Simulation summary

crystal, space group, case, theory, result
NbInO4, Pnc2, "point defect Nb_i⁰, 24-atom host supercell, chemical potentials taken from the elemental phases", PET-OMat-S+D3(BJ) (machine-learned potential), energy of formation 1.87 eV
PdLaSi, I4_1md, "(100) surface plane, 8.5 Å slab", PET-OMAD-S (machine-learned potential), surface energy σ 1.12 J/m²